Simulation summary

When a fluorine self-interstitial in NH4CsF2 [Pnma] is calculated with r2SCAN with HSE06 band edges, the unpaired electrons (charge +1) is 0.00, the unpaired electrons (charge 0) is 1 and the unpaired electrons (charge -1) is 0.00. When Mg and Sm on each other's sites in SmMgPt [P-62m] (charge: 0) is calculated with r2SCAN, the energy to exchange two nearby atoms is 1.01 eV. When Ca on Ag's site in CaAgBi [P63mc] is calculated with HSE06, the transition level above valence band (+1/0) is 0.13 eV and the transition level below conduction band (+1/0) is 0.00 eV. We ran r2SCAN with HSE06 band edges on N on O's site in Sr2SmSbO6 [P21/c] (site 4e at 0.27 0.69 0.04) and found that its unpaired electrons (charge +3) is 0.00, its unpaired electrons (charge +2) is 1, its unpaired electrons (charge +1) is 2, its unpaired electrons (charge 0) is 1 and its unpaired electrons (charge -1) is 0.00. We ran r2SCAN+rVV10 with HSE06 band edges on Zr on Sc's site in Sc2GeTe4 [C2/m] (in the growth that favours it most) and found that its formation energy with Fermi level in mid gap is 0.58 eV. We ran r2SCAN on the dilute limit of Sr doping in Zr5Sb3S [P63/mcm] (remark: it replaces Zr) and found that its heat of solution at saturation is 1.59 eV and its change of volume is 14.0 Å³ per solute atom. We ran HSE06 on a random alloy of Sc2Ge1.3Si0.7O7 [C2/m] and found that its gaps to the conduction edge at other points (Γ) is 6.58 eV. We ran r2SCAN+rVV10 with HSE06 band edges on Se vacancy in Sr2GaAlSe5 [Cmc21] (site 4a at 0 0.28 0.02, in the growth that favours it most) and found that its formation energy with Fermi level at valence band top (charge +2) is -0.82 eV and its formation energy with Fermi level at valence band top (charge 0) is 2.68 eV. We ran r2SCAN+U on the (10-1) face of Ni9ZnO10 [P-1] (top layer 2 O (out of Ni2O2), then 2 Ni (out of Ni2O2), Ni2O2 and ZnNiO2) and found that its outer atoms move out from slab middle (O) is -0.15 Å. We ran HSE06 on tellurium on the gallium site in Ga2TeS2 [Cc] (site 4a at 0 0.07 0) (remark: further charges may be stable) and found that its transition level above valence band (+3/+2) is 0.05 eV, its transition level below conduction band (+3/+2) is 2.48 eV, its transition level above valence band (+2/+1) is 0.08 eV, its transition level below conduction band (+2/+1) is 2.45 eV, its transition level above valence band (+1/-1) is 1.26 eV and its transition level below conduction band (+1/-1) is 1.27 eV. We ran r2SCAN+rVV10 on the (10-10) surface of InBi [P63mc] (ending in InBi over InBi) and found that its surface energy is 0.35 J/m². We ran r2SCAN on the (11-21) face of Bi2CaO6 [P-31m] (top layer a half layer of Bi, then O) and found that its surface energy is 0.78 J/m². When a zinc monovacancy in ZnCdS2 [Pna21] is calculated with HSE06, the transition level above valence band (+2/0) is 0.79 eV, the transition level below conduction band (+2/0) is 1.89 eV, the transition level above valence band (0/-2) is 1.11 eV and the transition level below conduction band (0/-2) is 1.57 eV. When Cu vacancy in Cu2HgGeSe2S2 [C2] (in the growth that favours it most) is calculated with r2SCAN with HSE06 band edges, the formation energy with Fermi level at valence band top (charge 0) is 0.81 eV and the formation energy with Fermi level at valence band top (charge -1) is 0.83 eV. When interstitial Y in Y4Al2O9 [P21/c] is calculated with r2SCAN with HSE06 band edges, the emission width at 300 K (hole capture at charge +2) is 0.73 eV. We ran r2SCAN+U on the (100) face of SrFe3P4O14 [P21/c] (top layer a half layer of FeO2, then O) and found that its moment within spheres of topmost atoms (Fe) is 3.25 μB. When Al on Be's site in MgBeSe2 [I-42d] (in the growth that favours it most) is calculated with r2SCAN with HSE06 band edges (remark: further charges may be stable), the formation energy with Fermi level at valence band top (charge +1) is -2.01 eV and the formation energy with Fermi level at valence band top (charge -1) is 4.80 eV. When a random alloy of SrInYO4 [Pnma] is calculated with r2SCAN, the volume is 14.0 Å³ per atom. We ran r2SCAN on GaNbO4 [C2/m] and found that its energy above hull is 0.0 meV/atom, its cohesive energy is 6.00 eV/atom and its density is 5.04 g/cm³. When the (001) surface of CaCoNiSi2 [I-4m2] (ending in half a plane of Ca over Si) is calculated with r2SCAN, the outer atoms move out from slab middle (Ca) is -0.16 Å. We ran r2SCAN on the (110) surface of HoVO4 [I41/amd] (ending in 2 O over HoV) and found that its surface energy is 0.95 J/m². When zirconium on the samarium site in Mo2SmRbO8 [Pbcn] is calculated with r2SCAN with HSE06 band edges (remark: further charges may be stable), the zero phonon line (hole capture at charge 0) is 4.27 eV, the relaxation energy (hole capture at charge 0) is 0.54 eV, the mean phonon energy (hole capture at charge 0) is 67 meV, the classical barrier to nonradiative capture (hole capture at charge 0) is 6.40 eV, the emission peak if radiative (hole capture at charge 0) is 3.73 eV and the emission width at 300 K (hole capture at charge 0) is 0.48 eV. When F on S's site in orthorhombic GeS2 [Fdd2] (site 16b at 0.09 0.27 0.41, in the growth that favours it most) is calculated with r2SCAN+rVV10 with HSE06 band edges, the formation energy with Fermi level in mid gap is 1.15 eV. When aluminum on the zinc site in ZnHoCsTe3 [Cmcm] is calculated with r2SCAN+rVV10 with HSE06 band edges (remark: 4f levels left out), the transition level above valence band (+1/-1) is 1.90 eV and the transition level below conduction band (+1/-1) is 0.18 eV.